Calculated properties

Task: estimate the rev-vdW-DF2 result for CrAgP2Se6 (C2, #5).
Answer: maximum atom-resolved spin moment 2.848 Bohr magnetons

Q: What does r2SCAN give for Fe2Ba3Si4O14 (C2, #5)?
A: The maximum atom-resolved spin moment is 4.090 Bohr magnetons.

Q: What does PBE+U give for Rb4BaV5O15 (C2/m)?
A: The maximum atom-resolved spin moment is 0.760 Bohr magnetons.

Task: estimate the PBE result for Co2LaCeSi2 (P4mm, #99) (under biaxial strain of +1% in the (001) plane).
Answer: maximum atom-resolved spin moment 0.508 Bohr magnetons

Task: estimate the HSE06 result for VO2 (I4/mmm) (spins ferromagnetic).
Answer: maximum atom-resolved spin moment 1.089 Bohr magnetons

Q: What does PBE+U give for NiV3Fe2O8 (Cm, #8)?
A: The maximum atom-resolved spin moment is 4.240 Bohr magnetons.

Task: estimate the r2SCAN result for LiNbO3-type TiNiO3 (ε_biax = +2% in the (0001) plane, all other strains zero).
Answer: maximum atom-resolved spin moment 1.620 Bohr magnetons, total energy per atom referenced to zero strain 10.68 meV atom⁻¹ and mean in-plane stress σ∥ (positive = tensile) 8.694 GPa
In experiments on unstrained TiNiO3 (trigonal, R-3), the ordered moment is 2.2 μB (for Ni, 4.2 K).

Q: What does PBE+U give for Mn3Co2SbO8 (R-3m, #166)?
A: The maximum atom-resolved spin moment is 4.420 Bohr magnetons.

Q: What does PBEsol give for Ni3CoFe2Mn2 (P4mm, #99) (P = 20 GPa)?
A: The maximum atom-resolved spin moment is 2.080 Bohr magnetons.

Q: What does r2SCAN give for Fe2Li4OF8 (Cc, #9)?
A: The maximum atom-resolved spin moment is 4.180 Bohr magnetons.

Q: What does PBE+U give for MnSeO4 (Cmcm, #63) (remark: not the ground state)?
A: The maximum atom-resolved spin moment is 4.526 Bohr magnetons.
When it is measured, the ordered moment is 4.76 μB (α, NiSO4 type, for Mn, 5 K, neutron diffraction).

Task: estimate the PBE+U result for Al3MnCr2O9 (P21, #4).
Answer: maximum atom-resolved spin moment 3.820 Bohr magnetons

Task: estimate the HSEsol result for a two-dimensional (2D) nanosheet of NiIBr (isotropic in-plane strain of +2%).
Answer: maximum atom-resolved spin moment 1.502 Bohr magnetons

Task: estimate the PBEsol result for LiCo3O6 (C2/m) (+2% biaxial strain in the (001) plane, other dimensions held).
Answer: maximum atom-resolved spin moment 0.548 Bohr magnetons, total energy per atom referenced to zero strain 9.459 meV atom⁻¹ and mean in-plane stress σ∥ (positive = tensile) 7.934 GPa

Q: What does r2SCAN give for LiFeSO4 (Cmcm)?
A: The maximum atom-resolved spin moment is 2.990 Bohr magnetons.

Task: estimate the r2SCAN result for VMnCa3O6 (R-3c, #167).
Answer: maximum atom-resolved spin moment 4.400 Bohr magnetons